First-principles data

orthorhombic RuCoNiCu2Al5 in #38, -1.2% uniaxial deformation along [001] | PBEsol | distance from cobalt to the furthest atom in its first coordination sphere 2.996 angstrom | mean transverse normal strain 0.338 %